GGA-PBEsol predicts that the Mn-Zn compound MnZn [Pm-3m] has a DOS near EF (about ±0.2 eV) of 0.511 states/eV per atom, a mean Fermi speed of 3.078 10⁵ m/s, a spin polarization near the Fermi level of -49.77 % and a maximum local spin moment of 2.798 Bohr magnetons. As measured, Mn0.50Zn0.50 (alloy, β1, CsCl type, Pm-3m) has an ordered moment of 3.4 μB (for Mn, canted, total Mn moment, neutron diffraction).

r²SCAN gives the (111) fcc nickel surface (slab thickness = 6.1 Å) a DOS near EF (about ±0.2 eV) of 0.947 states/eV per atom, a spin polarization near the Fermi level of -69.88 % and a maximum local spin moment of 0.895 Bohr magnetons.

DFT-LDA gives the (001) MnP-type chromium phosphide surface (slab thickness = 5.9 Å) (remark: doubtful) a DOS near EF (about ±0.2 eV) of 1.266 states/eV per atom.

PW91 gives VSnS4 [C2/m] a DOS near EF (about ±0.2 eV) of 0.453 states/eV per atom.

rev-vdW-DF2 predicts that hexagonal close-packed lead has a DOS near EF (about ±0.2 eV) of 0.567 states/eV per atom and a mean Fermi speed of 10.13 10⁵ m/s.

r²SCAN predicts that a (100) film of CoCuAl (about 7 Å thick, with Sn for the outermost Al) has a DOS near EF (about ±0.2 eV) of 0.593 states/eV per atom, a spin polarization near the Fermi level of -33.27 % and a maximum local spin moment of 1.776 Bohr magnetons.

GGA-PBEsol gives the Rh-Pt compound RhPt [P4/mmm] a DOS near EF (about ±0.2 eV) of 1.688 states/eV per atom and a mean Fermi speed of 4.332 10⁵ m/s.

r²SCAN predicts that the manganese cobalt boride MnCoB4 [Pmm2] has a DOS near EF (about ±0.2 eV) of 0.245 states/eV per atom.

GGA-PBEsol gives a slab model of the (111) surface of Y-In compound YIn3 (~10 Å thick, outermost In replaced by Mg) (remark: doubtful) a DOS near EF (about ±0.2 eV) of 0.785 states/eV per atom.

DFT-LDA predicts that the Pd-Ag compound PdAg3 [I4/mmm] has a DOS near EF (about ±0.2 eV) of 0.296 states/eV per atom and a mean Fermi speed of 9.856 10⁵ m/s.

WC gives the (110) facet of V-W-Ti compound V2WTi [Fm-3m] (slab thickness = 8.7 Å) a DOS near EF (about ±0.2 eV) of 1.594 states/eV per atom.

GGA-PBE gives the (110) facet of Al-Cu compound Al2Cu [Immm] (slab thickness = 4.5 Å) a DOS near EF (about ±0.2 eV) of 0.522 states/eV per atom.

GGA-PBE predicts that the (010) MnP-type platinum silicide surface (slab thickness = 7.3 Å) has a DOS near EF (about ±0.2 eV) of 0.385 states/eV per atom.

WC gives the (010) facet of Cu-Al compound Cu2Al5 [P-1] (slab thickness = 5.7 Å) a DOS near EF (about ±0.2 eV) of 0.421 states/eV per atom.

DFT-LDA gives the (100) facet of calcium cobalt phosphide CaCo2P2 [I4/mmm] (slab thickness = 7.6 Å) a DOS near EF (about ±0.2 eV) of 0.512 states/eV per atom and a maximum local spin moment of 0.000 Bohr magnetons.

PBE+D3(BJ) predicts that the (001) facet of Au-Cu-Sn compound AuCu2Sn [Cmcm] (slab thickness = 8.8 Å) has a DOS near EF (about ±0.2 eV) of 0.288 states/eV per atom.

GGA-PBEsol predicts that the (110) surface of CoFe3 [P4/mmm] (4.0 Å film) has a DOS near EF (about ±0.2 eV) of 1.014 states/eV per atom, a spin polarization near the Fermi level of -61.05 % and a maximum local spin moment of 2.635 Bohr magnetons.

GGA-PBEsol gives a slab model of the (11-20) surface of TaN (tantalum nitride) (film thickness ~7 Å) a DOS near EF (about ±0.2 eV) of 0.536 states/eV per atom.

PBE+D3(BJ) gives the (10-10) NiAs-type CuSn surface (slab thickness = 7.1 Å) a DOS near EF (about ±0.2 eV) of 0.498 states/eV per atom.

DFT-LDA gives the (001) facet of Nb-Al compound NbAl12 [Im-3] (slab thickness = 3.8 Å) a DOS near EF (about ±0.2 eV) of 0.695 states/eV per atom.

PBE+D3(BJ) gives a two-dimensional (2D) nanosheet of orthorhombic silver(II) fluoride (2 ML) a DOS near EF (about ±0.2 eV) of 0.626 states/eV per atom.

r²SCAN gives the Ir-Al compound IrAl3 [R-3m] a DOS near EF (about ±0.2 eV) of 0.371 states/eV per atom.

DFT-LDA predicts that a two-dimensional (2D) nanosheet of SbGaSe2Te [C2/m] (1 layer thick) has a DOS near EF (about ±0.2 eV) of 0.330 states/eV per atom.

PBE+D3(BJ) gives Au (gold) [Im-3m] (remark: doubtful) a DOS near EF (about ±0.2 eV) of 0.279 states/eV per atom.